Calculated properties

We ran HISS on an N(Si)2(Ga) dangling-bond defect near the interfaces of Si3N4 with the polar faces of GaN (a-Si3N4/GaN(0001) Ga-face, interface 1, 1.4 Å into the a-Si3N4) (remark: one site in one model; the carrier is trapped on other atoms nearby; the same calculation in HSE06 missed its lab check) and found that its Et − Ev (0/-1), GaN is 1.63 eV. When an Ga3-coordinated S that takes the place of an N dangling-bond atom near the interface of SiO2 deposited on polar-face GaN (d = 1.1 Å into GaN, interface 2: N-polar GaN(000-1)/SiO2) is calculated with HISS (remark: one site in one model; a metastable level in HSE06; the same calculation in HSE06 missed its lab check), the Et − Ev (+1/0), GaN is 0.77 eV. We ran TASK on an O vacancy with added H and F near the interface of Al2O3 on GaN(0001) (a-Al2O3/GaN(0001) Ga-face, interface 1, 0.8 Å into the a-Al2O3) (remark: one site in one model; the same calculation in HSE06 missed its lab check) and found that its Et − Ev (+2/0), GaN is 1.84 eV. When a Ga vacancy near the interface of pseudomorphic Al0.25Ga0.75N on GaN(0001) (4.2 Å into the Al0.25Ga0.75N from interface 1, the Ga face, (0001), of GaN against Al0.25Ga0.75N, at a site bonded to 4 N) is calculated with HISS (remark: one site in one model; a metastable level in HSE06; the defect moves or rebonds away from this site; not converged with the cell's size; the same calculation in HSE06 missed its lab check), the Et − Ev (+3/+2), GaN is 1.39 eV. We ran HISS on interstitial O near the interface of Al2SiO5 on GaN(0001) (5.4 Å into the GaN from interface 2, the N face, (000-1), of GaN against Al2SiO5, bonded to 4 Ga at charge +2, bonded to 3 Ga at charge -2) (remark: one site in one model; includes a wider rearrangement of the stack; the defect moves or rebonds away from this site; the same calculation in HSE06 missed its lab check) and found that its Et − Ev (+2/+1), GaN is 1.85 eV and its Et − Ev (+1/0), GaN is 2.03 eV. When O-vacancy defect near the interface between HfO2 and GaN(0001) (a-HfO2/GaN(0001) Ga-face, interface 1, 0.8 Å into the a-HfO2) is calculated with HISS (remark: one site in one model; a metastable level in HSE06; includes a wider rearrangement of the stack; the same calculation in HSE06 missed its lab check), the Et − Ev (+1/0), GaN is 2.44 eV. When a Ga vacancy near the interface of pseudomorphic Al0.5Ga0.5N on GaN(0001) (3.5 Å into the Al0.5Ga0.5N from interface 2, the N face, (000-1), of GaN against Al0.5Ga0.5N, at a site bonded to 4 N) is calculated with TASK (remark: one site in one model; the same calculation in HSE06 missed its lab check), the Et − Ev (0/-1), GaN is 0.67 eV, the Et − Ev (-1/-2), GaN is 1.14 eV and the Et − Ev (-2/-3), GaN is 1.49 eV.